First-principles data

We ran RPBE on r2SCAN geometries on Be diffusion via vacancies in zirconium nitride ZrN (space group Fm-3m) (substitutional on the Zr site, paired with V_Zr) (remark: the same calculation in r2SCAN missed its lab check) and found that its diffusion activation energy at constant vacancy concentration is 2.61 eV.
When Y diffusion via vacancies in Ni-Al compound Ni2Al3 (space group P-3m1) (substitutional on the Ni site, paired with V_Ni) is calculated with r²SCAN (remark: this method missed its lab check), the diffusion activation energy at constant vacancy concentration is 1.62 eV.
When Fe diffusion via vacancies in ruthenium silicide RuSi (space group Pm-3m) (substitutional on the Si site, paired with V_Si) is calculated with r²SCAN (remark: this method missed its lab check), the diffusion activation energy at constant vacancy concentration is 3.31 eV.
We ran optB86b-vdW on r2SCAN geometries on Bi diffusion via vacancies in nickel silicide Ni2Si (space group Pnma) (Bi_Ni + V_Ni start, lowest-energy pair with Bi on the Si site, axes b < a < c) (remark: the same calculation in r2SCAN missed its lab check; an upper bound) and found that its diffusion activation energy at constant vacancy concentration is 0.70 eV.
When Al diffusion via vacancies in hafnium carbide HfC (space group Fm-3m) (substitutional on the C site, paired with V_C) is calculated with PBEsol on r2SCAN geometries (remark: the same calculation in r2SCAN missed its lab check), the diffusion activation energy at constant vacancy concentration is 2.81 eV.
When Mg diffusion via vacancies in titanium boride TiB2 (space group P6/mmm) (substitutional on the Ti site, paired with V_Ti) is calculated with r²SCAN (remark: this method missed its lab check; may not be converged with the cell's size), the diffusion activation energy at constant vacancy concentration is 5.92 eV.
When Nb diffusion via vacancies in vanadium aluminum carbide V2AlC (space group P6_3/mmc) (substitutional on the Al site, paired with V_Al) is calculated with RPBE on r2SCAN geometries (remark: the same calculation in r2SCAN missed its lab check), the diffusion activation energy at constant vacancy concentration is 1.06 eV.
We ran optB86b-vdW on r2SCAN geometries on Ir diffusion via vacancies in titanium silicide TiSi2 (space group Fddd) (begun from Ir on an Si site and an Si vacancy, lowest pair with Ir relocated to an Ti site, axis convention c > b > a) (remark: the same calculation in r2SCAN missed its lab check) and found that its diffusion activation energy at constant vacancy concentration is 0.11 eV.
We ran RPBE on r2SCAN geometries on Na migration by the vacancy mechanism in TaB2 (space group P6/mmm) (on Ta's site, paired with a vacancy of Ta) (remark: the same calculation in r2SCAN missed its lab check; a structure wasn't relaxed in its final electronic state) and found that its diffusion activation energy at constant vacancy concentration is 6.40 eV.
We ran PBEsol on r2SCAN geometries on Hf diffusion via vacancies in Sc-Al compound ScAl (space group Pm-3m) (substitutional on the Sc site, paired with V_Sc) (remark: the same calculation in r2SCAN missed its lab check; the whole cell distorts, so it may depend on the cell's size) and found that its diffusion activation energy at constant vacancy concentration is 1.78 eV.
When Ru diffusion via vacancies in niobium silicide NbSi2 (space group P6_222) (substitutional on the Nb site, paired with V_Nb) is calculated with PBEsol on r2SCAN geometries (remark: the same calculation in r2SCAN missed its lab check; an upper bound), the diffusion activation energy at constant vacancy concentration is 4.81 eV.
When Cd migration by the vacancy mechanism in RhAl (space group Pm-3m) (on Al's site, paired with a vacancy of Al) is calculated with optB86b-vdW on r2SCAN geometries (remark: the same calculation in r2SCAN missed its lab check), the diffusion activation energy at constant vacancy concentration is 2.10 eV.
When Ga migration by the vacancy mechanism in Ti5Si3 (space group P63/mcm) (on Ti's site, paired with a vacancy of Ti) is calculated with RPBE on r2SCAN geometries (remark: the same calculation in r2SCAN missed its lab check; an upper bound), the diffusion activation energy at constant vacancy concentration is 2.01 eV.
When Ca diffusion via vacancies in Ni-Al compound NiAl (space group Pm-3m) (substitutional on the Al site, paired with V_Al) is calculated with RPBE on r2SCAN geometries (remark: the same calculation in r2SCAN missed its lab check), the diffusion activation energy at constant vacancy concentration is 1.41 eV.
When Si migration by the vacancy mechanism in RuTi (space group Pm-3m) (on Ru's site, paired with a vacancy of Ru) is calculated with r²SCAN (remark: this method missed its lab check; a structure wasn't relaxed in its final electronic state; an upper bound), the diffusion activation energy at constant vacancy concentration is 3.82 eV.
When Mg diffusion via vacancies in Ru-Al compound Ru2Al3 (space group I4/mmm) (substitutional on the Al site, paired with V_Al) is calculated with optB86b-vdW on r2SCAN geometries (remark: the same calculation in r2SCAN missed its lab check; an upper bound), the diffusion activation energy at constant vacancy concentration is 0.86 eV.
When Zr migration by the vacancy mechanism in AuAl2 (space group Fm-3m) (on Al's site, paired with a vacancy of Al) is calculated with r²SCAN (remark: this method missed its lab check), the diffusion activation energy at constant vacancy concentration is 0.79 eV.
When Ni diffusion via vacancies in molybdenum phosphide MoP (space group P-6m2) (substitutional on the P site, paired with V_P) is calculated with optB86b-vdW on r2SCAN geometries (remark: the same calculation in r2SCAN missed its lab check; an upper bound), the diffusion activation energy at constant vacancy concentration is 1.84 eV.
When Na diffusion via vacancies in zirconium carbide ZrC (space group Fm-3m) (substitutional on the Zr site, paired with V_Zr) is calculated with optB86b-vdW on r2SCAN geometries (remark: the same calculation in r2SCAN missed its lab check), the diffusion activation energy at constant vacancy concentration is 2.67 eV.
When Ga diffusion via vacancies in titanium aluminum nitride Ti2AlN (space group P6_3/mmc) (substitutional on the Al site, paired with V_Al) is calculated with optB86b-vdW on r2SCAN geometries (remark: the same calculation in r2SCAN missed its lab check), the diffusion activation energy at constant vacancy concentration is 0.66 eV.
When K migration by the vacancy mechanism in CoSi2 (space group Fm-3m) (on Si's site, paired with a vacancy of Si) is calculated with PBEsol on r2SCAN geometries (remark: the same calculation in r2SCAN missed its lab check; an upper bound), the diffusion activation energy at constant vacancy concentration is -0.46 eV.
When Li migration by the vacancy mechanism in IrAl (space group Pm-3m) (on Ir's site, paired with a vacancy of Ir) is calculated with r²SCAN (remark: this method missed its lab check; the ideal crystal is unstable in this method; may not be converged with the cell's size; an upper bound), the diffusion activation energy at constant vacancy concentration is 5.03 eV.
When Sc diffusion via vacancies in Ru-Al compound RuAl (space group Pm-3m) (substitutional on the Al site, paired with V_Al) is calculated with optB86b-vdW on r2SCAN geometries (remark: the same calculation in r2SCAN missed its lab check; a structure wasn't relaxed in its final electronic state; an upper bound; the vacancy wasn't relaxed in its final electronic state), the diffusion activation energy at constant vacancy concentration is 2.99 eV.
When La diffusion via vacancies in molybdenum silicide Mo3Si (space group Pm-3n) (substitutional on the Mo site, paired with V_Mo) is calculated with RPBE on r2SCAN geometries (remark: the same calculation in r2SCAN missed its lab check), the diffusion activation energy at constant vacancy concentration is 1.67 eV.